monoclinic Ta-Cr-Mo compound TaCr$_2$Mo$_8$ (C2/m) by hybrid DFT (HSE06) → calculated bandgap energy 0.00 eV
Zn2In3AlO8 (R-3m) by DFT (PBEsol) → ΔH$_f$ -1.83 eV per atom
TaRh2Al (P4/mmm), -3% uniaxial strain along [110], other dimensions held by hybrid DFT (HSE06) → calculated bandgap energy 0.00 eV
orthorhombic ZnHg$_2$SSe$_2$ (Cmc2$_1$) by DFT (PBEsol) → bulk modulus 58 GPa
hexagonal WNiP (tungsten nickel phosphide) (P$\bar{6}$2m), -2.4% strain applied along the [0001] axis by mBEEF → calculated bandgap energy 0.00 eV
monoclinic AgH$_4$C$_2$N$_3$S$_2$ (P2$_1$/c) by SevenNet-0+D3(BJ) (machine-learned potential) → ΔH$_f$ -0.20 eV per atom
Sn4GeTe5 (I4/mmm) by DFT (r2SCAN) → mean atomic volume 31.2 Å^3/atom
Ac2O3 (P-3m1), -3% biaxial strain in the (0001) plane, other dimensions held by HSE06+BSE → real part of the complex refractive index at 589 nm with excitonic effects 2.196
monoclinic Bi$_6$Se$_5$ (bismuth selenide) (C2/m) by PET-MAD-S 1.6 (machine-learned potential) → ΔH$_f$ -0.17 eV per atom
triclinic C$_{10}$H$_{12}$N$_2$O$_8$Se$_2$ (P$\bar{1}$), in the unit cell of C$_{10}$H$_{12}$N$_2$O$_8$S$_2$ by rVV10 (remark: doubtful) → hole conductivity effective mass (directional harmonic mean) 6.516 m_e
tetragonal Pd-Co compound Pd$_4$Co$_5$ (I4/mmm) by DFT (PBEsol) → electronic DOS in a window of about ±0.2 eV centered on the Fermi energy 0.937 states/eV per atom, DOS spin polarization near E$_F$ -70.53 %, max. atomic spin moment m$_s$ 1.845 μB
trigonal HfV$_3$Al$_2$C$_2$ (hafnium vanadium aluminum carbide) (P3m1) by DFT (r2SCAN) → mean atomic volume 13.0 Å^3/atom
hexagonal NaZnP (sodium zinc phosphide) (P$\bar{6}$m2) by DFT (r2SCAN) → bulk modulus 46 GPa
tetragonal La-Ir-Zn compound LaIr$_2$Zn$_2$ (I4/mmm) by DFT (PBEsol) → electronic DOS in a window of about ±0.2 eV centered on the Fermi energy 0.524 states/eV per atom, isotropic shear modulus μ (Hill approximation) 14.74 GPa, polycrystalline Young's modulus (Hill) 42.65 GPa, single-crystal elastic constant C11 183.8 GPa, single-crystal elastic constant C12 79.05 GPa, single-crystal elastic constant C13 125.1 GPa
tetragonal Fe-Co-Ni compound Fe$_4$Co$_3$Ni (I4/mmm) by MACE-MPA-0 (machine-learned potential) → mean atomic volume 11.7 Å^3/atom
YO3 (Cmcm) by SCAN → calculated bandgap energy 0.00 eV